Calculated properties

[DFT-HSE06] InMgLiO3 (Imm2, No. 44): volume = 10.2 Å³/atom
[LDA (VWN)] SnGaBiTe (R3m, No. 160), two-dimensional (2D) nanosheet, 2-layer slab: density of states within about 0.2 eV of the Fermi level = 0.089 states/eV per atom
[r²SCAN+rVV10] ZrScGe (P4/nmm, No. 129) (remark: doubtful: it includes the strain energy of another functional's geometry): energy of formation = -0.78 eV/atom
[DFT-PBEsol] ZrMnSrN3, slab cut parallel to the (110) plane, thickness t ≈ 9 Å (ordered-cell indices), Ca substitution at the outermost Sr sites (remark: doubtful: the gap is so narrow that the bands may be crossed or inverted): calculated band gap = 0.13 eV
[MS-PBEl] Ga8AgMg2 (P4/mmm, No. 123), neutral V_Ga center (site 2 of 3), 33 atoms per supercell, pure elements as reference (remark: doubtful: it includes the strain energy of another functional's geometry): defect formation energy = 0.68 eV
[DFT-r2SCAN] SnCo8Sc3 (P3m1, No. 156): density of states within about 0.4 eV of the Fermi level = 0.858 states/eV per atom, spin polarisation near the Fermi level = -56.88 %, largest spin moment on one atom = 1.818 μB
[DFT-PBEsol] NbNiSi (P4/nmm), Ge substituting for Si, 1 in 8: density of states within about 0.4 eV of the Fermi level = 0.688 states/eV per atom
[r²SCAN+D3(BJ)-ATM] ordered PtS0.5Se0.75Te0.75, Br_Te center (site 1 of 3) in a sheet, 1-in-6 replacement: substitution energy = 0.03 eV
[SevenNet-0 (machine-learned potential)] BaH2TeO2F4(100) (Pmn21, No. 31), 8.2 Å thick film: surface energy = 0.21 J/m2
[DFT-HSE06] Mg3Y2Cu (R-3m), Fe substituting for Cu, 1 in 4 (remark: doubtful): net spin moment of the cell = 2.861 μB
[DFT-r2SCAN] rhombohedral CrLaO3, Ba_La center, 1-in-8 replacement (remark: doubtful): net spin moment of the cell = 0.000 μB, largest spin moment on one atom = 2.661 μB
[DFT-HSE06] Co2AuSe4 (I41/amd): density of states within about 0.4 eV of the Fermi level = 0.292 states/eV per atom
[DFT-r2SCAN] Sn2Pb3Se4Te(11-20) (R3m, No. 160), 4.3 Å thick film: surface energy = 0.18 J/m2
[DFT-HSE06] Ga3VNb4(101) (I4/mcm, No. 140), 11.1 Å thick film: density of states within about 0.2 eV of the Fermi level = 0.619 states/eV per atom
[r²SCAN+D3(BJ)+SOC] Cu3NbS3Se (R3m), P substituting for Se, 1 in 4: substitution energy = 1.75 eV
[BEEF-vdW] AlCu2Zr5 (I4/mmm, No. 139): density of states within about 0.2 eV of the Fermi level = 0.805 states/eV per atom
[r²SCAN+rVV10] ordered Ta0.75Nb0.25Sn2 (P422, No. 89): density of states within about 0.4 eV of the Fermi level = 0.517 states/eV per atom, energy of mixing from TaSn2 and NbSn2 in the I4/mcm structure = -0.919 meV/atom
[DFT-PBEsol] PdIrNb2Si2(010) (Pmc21, No. 26), 7.3 Å thick film: calculated band gap = 0.00 eV
[DFT-r2SCAN] GaIr4La2Si3 (C222, No. 21), Ca_La center, 1-in-6 replacement: substitution energy = 0.66 eV
[DFT-r2SCAN] BeZnTe2 (Pmc21), (010) surface, 14.3 Å film: electron affinity = 3.11 eV
[rev-vdW-DF2] PdRb2Br4Cl2(101) (I4/mmm, No. 139), 11.8 Å thick film: ionization energy = 6.21 eV
[DFT-r2SCAN] CuZrF6 (C2/m), (001) surface, 8.3 Å film: ionization energy = 8.56 eV
[DFT-r2SCAN] cubic perovskite BaMoO3 (Pm-3m), Mn substituting for Mo, 1 in 8 (remark: doubtful): substitution energy = -0.77 eV
[r²SCAN+SOC] Pd2CuIn (I4/mmm): energy of formation = -0.44 eV/atom